{"formula": "gaseous Mg(OAc)2", "xc": "PBE0-D3(BJ)", "Mg-O distance (centre to ligand) [Å]": 1.999, "intrinsic atomic orbital charge on the central Mg [e]": 1.65, "Bader charge on the central Mg [e]": 1.76}